The 193Ir Mössbauer spectrum of Ba2IrZn (space group Amm2) was studied in r²SCAN, where its ΔE_Q(Ir) equals 2.82 mm/s, its EFG V_zz (Ir) equals 16.9 ×10²¹ V/m² and its EFG asymmetry parameter η at the Ir site equals 0.70. Within r²SCAN, Ir-193 Mossbauer data on Ir2Ni3Fe2 (space group C2/m) is found to have a ΔE_Q(Ir) of -0.65 mm/s, an EFG V_zz (Ir) of -4.19 ×10²¹ V/m² and an EFG asymmetry parameter η at the Ir site of 0.06. Within r²SCAN, Ir-193 Mossbauer data on IrNiW (space group Imm2) is found to have a ΔE_Q(Ir) of 1.63 mm/s, an EFG V_zz (Ir) of 10.5 ×10²¹ V/m² and an EFG asymmetry parameter η at the Ir site of 0.23. Au-197 Mossbauer data on RuAu2Br6 (space group C2/c) was studied in r2SCAN+rVV10, where its ΔE_Q(Au) equals -3.10 mm/s, its EFG V_zz (Au) equals -28.9 ×10²¹ V/m² and its EFG asymmetry parameter η at the Au site equals 0.23. Au-197 Mossbauer data on AuIrBaSb2 (space group P4/nmm) was studied in r2SCAN+rVV10, where its ΔE_Q(Au) equals -1.01 mm/s, its EFG V_zz (Au) equals -9.57 ×10²¹ V/m² and its EFG asymmetry parameter η at the Au site equals 0.00. Ir-193 Mossbauer data on PtIr2Ca8 (space group Cm) was studied in r²SCAN, where its ΔE_Q(Ir) equals -1.76 mm/s, its EFG V_zz (Ir) equals -11.3 ×10²¹ V/m² and its EFG asymmetry parameter η at the Ir site equals 0.18. Within r²SCAN, Ir-193 Mossbauer data on Zn3Ir4Ti (space group I4/mmm) is found to have a ΔE_Q(Ir) of -0.39 mm/s, an EFG V_zz (Ir) of -2.48 ×10²¹ V/m² and an EFG asymmetry parameter η at the Ir site of 0.28. Ir-193 Mossbauer data on Ir3Mg2Ge (space group R-3m) was studied in r²SCAN, where its ΔE_Q(Ir) equals -4.04 mm/s, its EFG V_zz (Ir) equals -26.2 ×10²¹ V/m² and its EFG asymmetry parameter η at the Ir site equals 0.07. Within r2SCAN+rVV10, Au-197 Mossbauer data on InAuSe2 (space group I-42m) is found to have a ΔE_Q(Au) of -5.35 mm/s, an EFG V_zz (Au) of -48.4 ×10²¹ V/m² and an EFG asymmetry parameter η at the Au site of 0.51. Au-197 Mossbauer data on Au2Pt5La4 (space group P2/m) was studied in r²SCAN, where its ΔE_Q(Au) equals 4.40 mm/s, its EFG V_zz (Au) equals 37.0 ×10²¹ V/m² and its EFG asymmetry parameter η at the Au site equals 0.88. Within r²SCAN, Ir-193 Mossbauer data on IrNiNb2 (space group P4/mmm) is found to have a ΔE_Q(Ir) of -0.68 mm/s, an EFG V_zz (Ir) of -4.40 ×10²¹ V/m² and an EFG asymmetry parameter η at the Ir site of 0.00. Ir-193 Mossbauer data on IrCrP (space group Pnma) was studied in r²SCAN, where its ΔE_Q(Ir) equals -1.61 mm/s. Within r²SCAN, Au-197 Mossbauer data on AuNb3C2 (space group P6_3/mmc) is found to have a ΔE_Q(Au) of -3.24 mm/s, an EFG V_zz (Au) of -30.5 ×10²¹ V/m² and an EFG asymmetry parameter η at the Au site of 0.00. Ir-193 Mossbauer data on SnIrY2 (space group P4/mmm) was studied in r²SCAN, where its ΔE_Q(Ir) equals 1.31 mm/s, its EFG V_zz (Ir) equals 8.51 ×10²¹ V/m² and its EFG asymmetry parameter η at the Ir site equals 0.00. Within r²SCAN, Ir-193 Mossbauer data on PtIrFeV (space group Pmmm) is found to have a ΔE_Q(Ir) of 1.60 mm/s, an EFG V_zz (Ir) of 9.05 ×10²¹ V/m² and an EFG asymmetry parameter η at the Ir site of 0.97. Within r²SCAN, Ir-193 Mossbauer data on ZnIr2Mg2 (space group P4/mbm) is found to have a ΔE_Q(Ir) of -1.52 mm/s, an EFG V_zz (Ir) of -9.65 ×10²¹ V/m² and an EFG asymmetry parameter η at the Ir site of 0.37.